gas-phase dissociation Cu(nacnac)(SMe2)⁺ → Cu(nacnac)⁺ + Me2S, nacnac: N,N'-dimethyl-2,4-pentanediiminato
functional: ωB97M-V//ωB97X-D3(BJ)
remark: not checked against measurements
ΔE of dissociation at 0 K: 1.52 eV